Calculated properties

| compound | case | method | remark | infrared band strength per cell for out-of-plane polarisation [km/mol] |
|---|---|---|---|---|
| α-cristobalite SiO2(101) with 4.9 NH2 per nm² | band of the antisymmetric Si-C stretch of CH3 bonded to Si (mixed with the symmetric Si-N stretch of NH bonded to two Si; the higher in wavenumber of 2 such; one mode per cell) at the reacting site after the step N-H* + SiMe3(NMe2) → N-SiMe3* + HNMe2, 1.6 nm² cell | r²SCAN+rVV10 | not checked against measurements; one of several forms of this termination; the product may have lower forms | 0.0 |
| hydroxylated monoclinic HfO<sub>2</sub>(-111) slab carrying 2.3 bridging and 2.3 terminal OH groups per square nanometer | band of the bend of OH bonded to two Hf (the 2nd highest in wavenumber of 4 such; one mode per cell) at the reacting site after the step O-H* + O-Hf(OH)3* → (O)2Hf(OH)2* + H2O (earlier: HfCl4 binds at O-H and loses Cl as HCl, then H2O replaces the grafted group's Cl with OH, releasing HCl (three times)), 1.3 nm² supercell | PBEsol | not checked against measurements; the product may have lower forms | 18 |
| amorphous InGaZnO<sub>4</sub> slab bearing 6.9 OH per square nanometer of surface | band of the antisymmetric C-H stretch of CH3 bonded to Ga (4 modes per cell) at the reacting site before the step O-GaMe2* + H2O → O-GaMe(OH)* + CH4 (earlier: GaMe3 binds at O-H and loses Me as CH4), 1.2 nm² supercell | rev-vdW-DF2 | not checked against measurements; one small patch, and a learned potential made the glass | 14 |
| Ru(0001), with a quarter layer of O in hcp hollows (2×2) | band of the antisymmetric deformation of CH3 bonded to In (mixed with the antisymmetric deformation of CH3 bonded to Ru; 4 modes per cell) at the reacting site after the step InMe3 → InMe2* + Me*, 1.0 nm² cell | PBEsol | not checked against measurements; another conformer than in r2SCAN+rVV10; the product may have lower forms | 2.9 |
| amorphous Si<sub>3</sub>N<sub>4</sub> at surface coverages of 4.3 nm⁻² for NH<sub>2</sub> and 4.3 nm⁻² for NH | band of the rock of CH3 bonded to N (mixed with the antisymmetric deformation of CH3 bonded to N; the highest in wavenumber of 4 such; 2 modes per cell) at the reacting site after the step N-H* + Hf(NMe2)4 → N-Hf(NMe2)3* + HNMe2, 1.2 nm² supercell | PBEsol | not checked against measurements; one small patch, and a learned potential made the glass; the product may have lower forms | 22 |
| Si(001)-2×1 surface without adsorbates | band of the bend of GeH bonded to three Si (2 modes per cell) at the reacting site after the step SiH3CH3(g) → SiH2CH3* + H* (at neighbouring atoms of two dimers in one row (bare Ge and bare Ge)), 2.4 nm² supercell | r²SCAN+rVV10 | not checked against measurements; the product may have lower forms | 0.1 |
| hydroxylated α-Al2O3(0001), with 15.3 bridging OH per nm² | band of the Hf-O stretch of O bonded to two Al and Hf (mixed with the Al-O stretch of O bonded to two Al and Hf; one mode per cell) at the reacting site after the step O-H* + HfBr4 → O-HfBr3* + HBr, 1.4 nm² cell | r²SCAN+rVV10 | not checked against measurements; the product may have lower forms | 130 |
| bare iridium (111) substrate | band of the in-plane vibration of H bonded to three Ir (the lower in wavenumber of 2 such; one mode per cell) at the reacting site before the step NMe2* + H* → HNMe2 (earlier: HNMe2 dissociates at a bond to H), 1.0 nm² supercell | PBEsol | not checked against measurements | 0.0 |